Simulation summary

compound, symmetry, system, functional, remark, result, experiment
MnAg3, I4/mmm, on the lattice of MnPd3, hybrid DFT (HSE06), -, magnetization M 1.13 μB per atom, -
BeHgGe2P4, C2, -, DFT (r2SCAN), -, cell volume per atom 19.8 Å³ per atom, -
Cr4ZrSe8, P-3m1, on the lattice of Cr4TiSe8, DFT (PBEsol), -, DOS near EF (about ±0.4 eV) 0.427 states/eV per atom; spin polarization near the Fermi level 48.32 %; largest local spin magnetic moment μ_spin 2.552 Bohr magnetons, -
FeNi3Pt4, I4/mmm, -, EAM (force field), without LO-TO splitting, maximum zone-center phonon frequency (no LO-TO splitting) 243 cm-1, -
calcium metatantalate, C2/m, -, MACE-MPA-0 (machine-learned potential), without LO-TO splitting, maximum zone-center phonon frequency (no LO-TO splitting) 810 cm-1, -
BaScCuSe3, Cmcm, +1.5% uniaxial strain along [100], DFT (r2SCAN), -, lattice parameter a 4.126 Å; b-axis length 13.84 Å; cell parameter along the c axis 10.24 Å; ρ 5.482 g/cc; average nearest-neighbor distance 2.618 Å; shortest Sc–neighbor distance in the first coordination shell 2.717 Å, -
dihafnium sulfide, P63/mmc, +1.5% shear strain between [0001] and [11-20], DFT (r2SCAN), -, DOS near EF (about ±0.2 eV) 0.424 states/eV per atom; E_strain 1.446 meV per atom; shear component of the stress tensor 1.586 GPa, -
zirconium oxide, Pbcn, -, hybrid DFT (HSE06), -, lattice parameter a 4.965 Å; b-axis length 5.728 Å; cell parameter along the c axis 5.234 Å; ρ 5.498 g/cc; average nearest-neighbor distance 2.045 Å; minimum distance from Zr to any other atom 2.045 Å, "ZrO2 (baddeleyite, P21/c): density 5.89 g/cm³"
TaV2MoO6, R3, -1.6% biaxial strain in the (0001) plane, DFT (r2SCAN), doubtful, cell volume per atom 10.6 Å³ per atom, -
YBr3, P63/m, on the lattice of CeBr3, DFT-LDA, doubtful, orientationally averaged effective hole mass (harmonic average) 1.836 m_0, -
cobalt phosphoselenide, P21/c, "+2.4% biaxial strain in the (100) plane, other dimensions held", TASK, -, computed lowest direct band-gap energy E_dir 0.833 eV, -
YCoGa5, P4/mmm, +0.75% biaxial strain in the (001) plane, MACE-MPA-0 (machine-learned potential), -, E_strain 0.984 meV per atom; mean in-plane stress σ∥ (positive = tensile) 1.192 GPa, -